Computed values

[RPBE on r²SCAN geometries] Si(100)-(2×1), with one Br on each dimer atom, one impact of a neutral 25 eV Xe atom, incident along the normal, aimed at a point 0.1 Å from the highest Si atom, on a line that passes 0.77 Å from Br 2.1 Å above the top and 0.10 Å from Si at the top, slab at 0 K (remark: not checked against measurements; one trajectory, not a mean): lasting energy change (of the relaxed slab and whatever left it, at rest, over the untouched slab and the free projectile) = 5.62 eV